First-principles data

Within ωB97M-V//r2SCAN+rVV10, the etch reaction NiCl2(s) + 2 CH3OH(g) → Ni(OCH3)2(g) + 2 HCl(g) of NiCl2(s) [R-3m] (remark: only r2SCAN+rVV10 has a lab check's verdict) is found to have an overall reaction energy per atom removed of 4.20 eV.

The reaction Zn* + 2 F* + 2 SiH4(g) → Zn vacancy + ZnH2(g) + 2 SiH3F(g) at a top Zn atom (originally bonded to 4 F and 1 O) on fluorinated ZnO(10-10) in the wurtzite structure, 11.9×10¹⁴ F/cm² (1.34 nm² slab cell) was studied in RPBE//r2SCAN+rVV10 (remark: r2SCAN+rVV10 missed its lab check on which materials etch; the surface is metastable, as it has a lower form), where its overall reaction energy per atom removed equals 0.33 eV.

Within rev-vdW-DF2//r2SCAN+rVV10, the reaction Zr* + 4 F* + HBr(g) → Zr vacancy + ZrF3Br(g) + HF(g) at a top Zr atom (originally bonded to 6 F) on β-ZrF4(-111) slab (1.80 nm² slab cell) (remark: r2SCAN+rVV10 missed its lab check on which materials etch) is found to have an overall reaction energy per atom removed of 2.25 eV.

Within rev-vdW-DF2//r2SCAN+rVV10, the reaction Al* + 3 F* + 2 NH3(g) → Al vacancy + AlF3(NH3)2(g) at a top Al atom (originally bonded to 5 F) on 5-fold site of α-AlF3(01-12) (1.92 nm² slab cell) (remark: not checked against measurements) is found to have an overall reaction energy per atom removed of 2.21 eV.

Within RPBE//r2SCAN+rVV10, the reaction Mg* + 2 Cl* + 2 CF3COOH(g) → Mg vacancy + Mg(CF3COO)2(g) + 2 HCl(g) at a top Mg atom (originally bonded to 5 Cl) on MgCl2(10-14) slab (1.56 nm² slab cell) (remark: r2SCAN+rVV10 missed its lab check on which materials etch) is found to have an overall reaction energy per atom removed of 1.64 eV.

Within rev-vdW-DF2//r2SCAN+rVV10, the reaction Al* + 3 F* + 3 CH4(g) → Al vacancy + Al(CH3)3(g) + 3 HF(g) at a top Al atom (originally bonded to 3 O and 3 F) on fluorinated α-Al2O3 (0001) surface with an F coverage of 15.3 nm⁻² (1.37 nm² slab cell) (remark: r2SCAN+rVV10 missed its lab check on which materials etch) is found to have an overall reaction energy per atom removed of 9.74 eV.

The reaction Al* + 3 F* + SiI4(g) → Al vacancy + AlF2I(g) + SiFI3(g) at a top Al atom (originally bonded to 4 F and 2 O) on glassy AlOF (reconstructed surface, 1.39 nm² cell) was studied in HSE06-D3(BJ)//r2SCAN+rVV10 (remark: r2SCAN+rVV10 missed its lab check on which materials etch; one site of one small amorphous model), where its overall reaction energy per atom removed equals 5.12 eV.

Within HSE06-D3(BJ)//r2SCAN+rVV10, the etch reaction ZnF2(s) + Hacac(g) → ZnF(acac)(g) + HF(g) of ZnF2(s) [P42/mnm] (remark: only r2SCAN+rVV10 has a lab check's verdict) is found to have an overall reaction energy per atom removed of 2.02 eV.